Calculated properties

[r2SCAN ΔSCF] amorphous Ga-Zn oxide (Ga:Zn = 1:2), O atom (neighbours Zn at 1.82 Å (which has 3 O), Zn at 1.93 Å (4 O), Zn at 1.95 Å (5 O); 3.61 Å from the defect) at an O vacancy (charge +2; the missing O was bonded to 2 Ga and 2 Zn; nearest metals Zn at 2.1 Å, Ga at 2.5 Å, Ga at 2.6 Å, Ga at 2.6 Å and Zn at 2.7 Å) (remark: not checked against measurements; a learned potential made the glass; without the cell's charged background, about 0.2 eV higher per unit of positive charge): O 1s chemical shift in binding energy, referenced to the average of all O sites in the defect-free film = -0.94 eV
[r2SCAN ΔSCF] amorphous InZnO_x (In/Zn = 5/1), O atom (of a hydroxyl; neighbours Zn at 1.98 Å (which has 4 O), Zn at 2.12 Å (5 O), In at 2.21 Å (6 O); H at 1.026 Å; 1.03 Å from the defect) at interstitial H (charge +1; as a hydroxyl; nearest metals Zn at 2.5 Å, Zn at 2.5 Å, In at 2.7 Å, In at 2.7 Å and In at 2.8 Å) (remark: a learned potential made the glass; without the cell's charged background, about 0.2 eV higher per unit of positive charge): O 1s chemical shift in binding energy, referenced to the average of all O sites in the defect-free film = 1.17 eV
[LAK ΔSCF on r2SCAN geometries] amorphous In-Ga-Zn oxide (In:Ga:Zn = 1:3:6), O atom (of a hydroxyl; neighbours Zn at 1.96 Å (which has 4 O), Zn at 2.00 Å (4 O), Zn at 2.21 Å (4 O); H at 0.979 Å; 0.98 Å from the defect) at interstitial H (charge +1; as a hydroxyl; nearest metals Zn at 2.4 Å, Zn at 2.4 Å, Zn at 2.6 Å, Ga at 2.8 Å and Zn at 2.8 Å) (remark: a learned potential made the glass; includes a lasting rearrangement of the glass; without the cell's charged background, about 0.2 eV higher per unit of positive charge): O 1s chemical shift in binding energy, referenced to the average of all O sites in the defect-free film = 1.94 eV
[HSE06 ΔSCF on r2SCAN geometries] monoclinic HfO2 [P21/c], Ca on Hf's site next to interstitial H, charge -1, atom: O with 1 H at 0.99 Å, 2 Hf at 2.09 to 2.22 Å and 1 Ca at 2.30 Å, 1.0 Å from the defect (remark: such values missed their lab check): O 1s core-level shift relative to the same site in the perfect crystal = 1.39 eV, O 1s core-level shift with respect to the site-averaged pristine bulk value = 1.13 eV
[HSE06 ΔSCF on r2SCAN geometries] amorphous In-Zn oxide (In:Zn = 1:2), O atom (neighbours Zn at 1.97 Å (which has 4 O), Zn at 2.07 Å (5 O), In at 2.08 Å (5 O), In at 2.29 Å (5 O); 2.93 Å from the defect) at an O vacancy (charge 0; the missing O was bonded to 1 In and 3 Zn; nearest metals Zn at 1.7 Å, Zn at 1.8 Å, In at 2.2 Å, Zn at 2.7 Å and In at 3.0 Å) (remark: not checked against measurements; a learned potential made the glass; it may ionize in a larger cell; includes a lasting rearrangement of the glass): O 1s chemical shift in binding energy, referenced to the average of all O sites in the defect-free film = -0.13 eV
[LAK ΔSCF on r2SCAN geometries] amorphous In-Ga-Zn oxide (In:Ga:Zn = 5:1:6), O atom (of a hydroxyl; neighbours In at 2.17 Å (which has 5 O), Zn at 2.25 Å (5 O), In at 2.37 Å (5 O); H at 0.973 Å; 0.97 Å from the defect) at an O vacancy holding two H (charge +2; as one H on metal and a hydroxyl; the missing O was bonded to 1 In and 2 Zn; nearest metals Zn at 1.9 Å, Zn at 2.0 Å, In at 2.2 Å, Zn at 2.7 Å and Zn at 3.1 Å) (remark: a learned potential made the glass; without the cell's charged background, about 0.2 eV higher per unit of positive charge): O 1s chemical shift in binding energy, referenced to the average of all O sites in the defect-free film = 1.49 eV
[r2SCAN ΔSCF on r2SCAN+rVV10 geometries] hydroxylated (001) surface of anatase TiO2 with 4.7 terminal OH groups per nm², O atom (in C6H15O3Ti; bonded to C and Ti, and to Ti of the surface) of the adsorbed product of the step O-Ti(OiPr)3* + H2O → O-Ti(OH)(OiPr)2* + iPrOH (earlier: Ti(OiPr)4 binds at O-H and loses OiPr as iPrOH), 0.78 nm⁻² coverage (remark: not checked against measurements; the real surface's full reconstruction is left out; the product may have lower forms): ΔBE of O 1s with respect to O bonded to C and Ti in isolated gas-phase titanium tetraisopropoxide = 0.42 eV, initial-state part of the O 1s shift (relative to O bonded to C and Ti in gaseous Ti(OiPr)4) = 1.70 eV
[PBEsol ΔSCF on r2SCAN geometries] alpha-quartz SiO2 [P3221], Sn on Si's site next to interstitial K, charge +1, atom: O with 1 Si at 1.62 Å, 1 Sn at 1.94 Å and 1 K at 2.85 Å, 1.9 Å from the defect (remark: such values missed their lab check): change in oxygen 1s binding energy from its perfect-crystal value = 0.32 eV
[r2SCAN ΔSCF on HSE06 geometries] HfO2 on (001) silicon, O atom (bonded to 2 Hf at 1.90 to 2.03 Å with an angle of 127°; 4.1 Å from the defect's centre; 2.4 Å into the amorphous HfO2 from the interface) at an O vacancy (charge +1; spin moment 1 μB; 3.2 Å into the amorphous HfO2 from the interface) in a stack (remark: atoms' shifts narrowly missed their lab check; one small model of the interface; the mean of any spin-split line; not converged with the cell's size): ΔEB(O 1s) referenced to the average line position inside the a-HfO2 layer without the defect = 0.16 eV
[r2SCAN ΔSCF] low-density a-InGaZnO4 model with ρ = 5.24 g·cm⁻³, hydroxyl's O at interstitial H (charge +1) (remark: a learned potential made the glass; without the cell's charged background, about 0.2 eV higher per unit of positive charge; some sites aren't minima in HSE06; some sites include a lasting rearrangement of the glass): mean O 1s core-level binding-energy shift over 36 sites (relative to the O mean in the defect-free film) = 1.55 eV, O 1s binding energy minus its mean over O atoms in the defect-free film, lowest of 36 sites = 0.50 eV, O 1s core-level binding energy shift relative to the O average in the defect-free film (maximum over 36 sites) = 2.22 eV
[LAK ΔSCF on r2SCAN geometries] TiN(001)/a-SiO2/TiN(001) MIM structure with 1.7 added oxygen atoms per nm², O atom (bonded to 2 Si at 1.61 to 1.66 Å with an angle of 138°; 2.4 Å from the defect's centre; 3.7 Å into the amorphous SiO2 from the electrode's outer plane) at an O vacancy (1.9 Å into the amorphous SiO2 from the electrode's outer plane) in a stack (remark: atoms' shifts narrowly missed their lab check; one small model of the interface; the shift's zero is unsure by a few tenths of an eV): O 1s CLS vs. the mean BE 3–5.5 Å from the metal in defect-free a-SiO2 = -0.99 eV
[LAK ΔSCF on r2SCAN geometries] amorphous Ga2O3, O atom (neighbours Ga at 1.85 Å (which has 5 O), Ga at 1.89 Å (4 O), Ga at 1.90 Å (5 O); 2.39 Å from the defect) at an O vacancy (charge +2; the missing O was bonded to 4 Ga; nearest metals Ga at 2.0 Å, Ga at 2.1 Å, Ga at 2.5 Å, Ga at 2.7 Å and Ga at 3.1 Å) (remark: not checked against measurements; a learned potential made the glass; without the cell's charged background, about 0.2 eV higher per unit of positive charge): O 1s chemical shift in binding energy, referenced to the average of all O sites in the defect-free film = 0.39 eV
[HSE06 ΔSCF on r2SCAN geometries] amorphous In2O3 (a-In2O3), O atom (of those within 4 Å) whose 1s level changes most at an O vacancy holding one H (charge -1; with two electrons trapped on metals) (remark: not checked against measurements; a learned potential made the glass; without the cell's charged background, about 0.2 eV higher per unit of positive charge; most sites may ionize in a larger cell; some sites aren't minima in HSE06; some sites include a lasting rearrangement of the glass; most sites are probably less stable than at charge +1): mean O 1s core-level binding-energy shift over 9 sites (relative to the O mean in the defect-free film) = -0.40 eV, O 1s binding energy minus its mean over O atoms in the defect-free film, lowest of 9 sites = -1.25 eV, O 1s core-level binding energy shift relative to the O average in the defect-free film (maximum over 9 sites) = 0.43 eV, mean O 1s core-level binding-energy shift over the 5 sites bonded to 3 In (relative to the O mean in the defect-free film) = -0.60 eV, mean O 1s core-level binding-energy shift over the 4 sites bonded to 4 In (relative to the O mean in the defect-free film) = -0.15 eV
[r2SCAN ΔSCF] monoclinic zirconia [P21/c], vacancy on the Zr sublattice next to Nb at the Zr position, charge -3, atom: O with 1 Nb at 1.86 Å and 1 Zr at 2.03 Å, 1.9 Å from the defect (remark: such values missed their lab check): O 1s core-level shift relative to the same site in the perfect crystal = -0.62 eV, O 1s core-level shift with respect to the site-averaged pristine bulk value = -0.85 eV, initial-state O 1s binding-energy shift with respect to the corresponding site in the pristine crystal = -0.36 eV, final-state term of the O 1s CLS (referenced to the equivalent site in the defect-free bulk) = -0.26 eV
[LAK ΔSCF on r2SCAN geometries] amorphous InGaO_x (In/Ga = 1/1), O atom (neighbours In at 2.04 Å (which has 5 O), In at 2.05 Å (5 O), In at 2.22 Å (5 O); 2.55 Å from the defect) at an O vacancy holding one H (charge -1; as H on metal; the missing O was bonded to 3 In and 1 Ga; nearest metals In at 1.6 Å, Ga at 1.7 Å, In at 2.4 Å, In at 2.4 Å and Ga at 3.6 Å) (remark: not checked against measurements; a learned potential made the glass; metals trap two of the electrons, and in HSE06 such forms are almost never as stable as charge +1; without the cell's charged background, about 0.2 eV higher per unit of positive charge): O 1s chemical shift in binding energy, referenced to the average of all O sites in the defect-free film = -0.71 eV
[r2SCAN ΔSCF on HSE06+D3(BJ) geometries] a-HfO2/ML-MoS2, O atom (bonded to 3 Hf at 1.97 to 2.23 Å; 3.8 Å from the defect's centre; 4.2 Å into the amorphous HfO2 from the interface) at an O vacancy with added F (charge +1; 1.0 Å into the amorphous HfO2 from the interface) in a stack (remark: atoms' shifts narrowly missed their lab check; one small model of the interface): ΔEB(O 1s) referenced to the average line position inside the a-HfO2 layer without the defect = 0.38 eV